First-principles data

Task: estimate the r²SCAN result for Si solute in Ta at 650 K.
Answer: free energy change per solute atom on segregation from the bulk to grain boundaries -1.446 eV, solute segregation energy at the strongest trapping site -1.652 eV and change in crystal volume due to one solute atom -4.976 Å^3